Computed values

r2SCAN+D4 gives ZrWMoO8(01-11) [P3m1] an E_surf of 0.61 J/m².

HSE06 with spin-orbit coupling where it matters, over all directions gives ZnBeGe2N4 [I-4] a CBM effective mass of 0.28 m_0.

r²SCAN gives Zr5Te4 [I4/m] an incompressibility of 72 GPa.

r²SCAN predicts that Mg3Rh2Hg [P-3m1] has a net spin moment of 0.00 μ_B/atom.

r²SCAN gives Nb15PbB16 [Cmm2] a crystal density of 7.93 g/cc, an energy relative to competing phases of 165 meV/atom, a cohesive energy (E_coh) of 6.86 eV atom⁻¹ and a density of states at the Fermi level of 0.20 per eV per atom.

r²SCAN gives Tb2SeS [R-3m] a shear modulus of 42 GPa and an E-modulus of 110 GPa.

r²SCAN gives Cu24PdTi4Mo3Se32 [I-42m] a shear modulus of 21 GPa and an E-modulus of 53 GPa.

r²SCAN gives CaReN3 [C2/c] a calculated band-gap energy of 2.24 eV.

AMSET in r2SCAN with spin-orbit coupling predicts that InSb2S4I [C2/m] (temperature: 300, carriers: holes, doping: 19) has a μ_h (AMSET, 300 K) of 5 cm²/Vs, a thermoelectric power from AMSET for 10¹⁹ holes/cm³ at 300 K of 385 μV/K and a (S²σ)_max for hole doping (AMSET, T = 300 K) of 11.9 μW/(cm K²).

r2SCAN+rVV10 gives Cu2CdSiS4 [Pmn21] a minimum anti-site pair energy of 0.43 eV.

G0W0 with spin-orbit coupling predicts that YSb3Se6 [P21/m] has a calculated band-gap energy of 1.07 eV.

r²SCAN gives ZrRh3Ge2 [P63/mmc] a formation energy per atom of -0.81 eV atom⁻¹.

r2SCAN, against HSE06's band edges gives F in an interstitial position in CdZnGe2P4 [I-4] a donor ionisation energy (E_C − E_D) of 1.12 eV, an acceptor level position above E_v of 0.72 eV and an energy separation between the deepest defect level and the nearest band edge of 0.72 eV.

r²SCAN predicts that W2CoB2 [Immm] has a net spin moment of 0.00 μ_B/atom.

r²SCAN predicts that SnGeO4 [Cmmm] has a high-frequency dielectric constant ε_∞ (r2SCAN) of 4.14.

r²SCAN gives SrAg2Au4(101) [I4/mmm] a workfunction of 3.04 eV.